rev-vdW-DF2//r²SCAN+rVV10 gives the reaction O-[C4H12NSi]* + Mo(NtBu)2(NMe2)2 → O-Mo(NtBu)2(NMe2)* + [C4H12NSi]NMe2 (Mo(NtBu)2(NMe2)2 = bis(tert-butylimido)bis(dimethylamido)molybdenum) at a full inhibitor layer of bis(dimethylamino)dimethylsilane (bound by SiMe2(NMe2)2 + H* → SiC4H12N* + C2H7N; 2.1 per nm²), less one molecule per cell, on a-SiO2 with an OH site density of 4.1 sites/nm² (1.45 nm² supercell) (remark: not checked against measurements; one patch of a glass that a learned potential made; the reference layer relaxed to a lower form; the slab has a lower form) an ETS relative to the separated reactants of 0.89 eV, a barrier height measured from the adsorbed state of 1.70 eV, a ΔE_rxn (separated reactants → adsorbed products) of -0.20 eV and an E(separated products) − E(separated reactants) of 0.55 eV. optB88-vdW//r²SCAN+rVV10 predicts that the reaction N-H* + Ru(EtCp)2 → N-Ru(EtCp)* + EtCpH (Ru(EtCp)2 = bis(ethylcyclopentadienyl)ruthenium) at a full inhibitor layer of butanoic acid (bound by nPrCOOH + NH2* → C4H7O2* + NH3; 4.3 per nm²) on amorphous Si3N4, surface groups: 4.3 NH2/nm² + 4.3 NH/nm² (1.16 nm² supercell) (remark: not checked against measurements; from a constrained structure, not a true saddle; its edge-sharing tetrahedra may be unusually reactive; one patch of a glass that a learned potential made; the slab has a lower form) has an ETS relative to the separated reactants of 5.22 eV, a barrier height measured from the adsorbed state of 6.29 eV and a shift of the transition-state energy by the inhibitor, inhibited less uninhibited surface, each at its best site of 3.92 eV. rev-vdW-DF2//r²SCAN+rVV10 gives the reaction MoCl5 → MoCl4* + Cl* at a full inhibitor layer of ethanol (bound by EtOH + OH* → C2H5O* + H2O; 5.9 per nm²), less one molecule per cell, on amorphous HfO2 with 6.7 OH per nm² (1.19 nm² cell) (remark: not checked against measurements; one patch of a glass that a learned potential made) an ETS relative to the separated reactants of 1.22 eV and a shift of the transition-state energy by the inhibitor, inhibited less uninhibited surface, each at its best site of 3.38 eV. RPBE//r²SCAN+rVV10 predicts that the reaction Ru(EtCp)(dmpd) → Ru(dmpd)* + EtCp* (Ru(EtCp)(dmpd) = (2,4-dimethylpentadienyl)(ethylcyclopentadienyl)ruthenium) on bare W(110) surface (1.13 nm² supercell) (remark: r2SCAN+rVV10 missed its lab check on barriers; a higher saddle may lie on the way; crowded by its periodic images; the saddle may be that of another motion) has an ETS relative to the separated reactants of 0.30 eV. rev-vdW-DF2 on r²SCAN+rVV10 geometries predicts that the reaction Al-O + H2O → Al-OH + H-O of one molecule with one Al-O bond in a-Al2O3 (lowest value found among bonds of this type) (remark: barely checked against measurements; a learned potential made the glass; probably about 0.2 eV too low, to judge by coupled cluster on molecules; the search is unsure in glasses with a metal; includes a lasting rearrangement of the glass) has a transition state energy ETS (referenced to the free gas and pristine glass) of -0.78 eV. rev-vdW-DF2//r²SCAN+rVV10 predicts that the reaction RuCpEt(CO)2 → C9H9O2Ru* + H* (by C-H scission; RuCpEt(CO)2 = dicarbonyl(cyclopentadienyl)(ethyl)ruthenium) at a full inhibitor layer of acetylacetone (enol) (bound by Hacac → C5H7O2* + ½ H2; 2.5 per nm²), less one molecule per cell, on bare Ru(0001) (1.57 nm² cell) (remark: not checked against measurements) has an ETS relative to the separated reactants of -0.31 eV, a barrier height measured from the adsorbed state of 0.43 eV, a shift of the transition-state energy by the inhibitor, inhibited less uninhibited surface, each at its best site of 2.21 eV and a ΔE_rxn (separated reactants → adsorbed products) of -0.77 eV.